Simulation summary

trigonal Cs$_{3}$ScSi$_{2}$O$_{6}$F$_{2}$ (P$\bar{3}$m1) was studied in G0W0 with spin-orbit coupling, where its calculated band gap equals 7.59 eV.